Computed values

compound & method & remark & density ρ [g cm⁻³] & average coordination number Z & average bond length [Å] & formation energy [eV atom⁻¹] \\
\hline
a-Co$_{20}$Fe$_{70}$Zr$_{10}$ & r2SCAN meta-GGA & a learned potential made the glass & 7.751 & 12.7 & 2.644 & 0.0419 \\